We ran r2SCAN+rVV10 on an individual Ni atom on the (100) surface of Pt (remark: this method missed its lab check on metal adatoms) and found that its energy of adsorption from the free atom (negative for stable adsorption) is -4.885 eV.
We ran RPBE on an isolated Co adatom on Au(111) under 3% biaxial tensile strain (remark: the same calculation in r2SCAN+rVV10 missed its lab check on metal adatoms) and found that its energy of adsorption from the free atom (negative for stable adsorption) is -2.509 eV.
We ran r2SCAN+rVV10 on a single Ru adatom on Cu(111) with 0.25 ML Cr substituted into the top layer (remark: this method missed its lab check on metal adatoms; the program warned about an electronic state; functionals disagree on its spin; the added element's arrangement is assumed) and found that its energy of adsorption from the free atom (negative for stable adsorption) is -4.020 eV.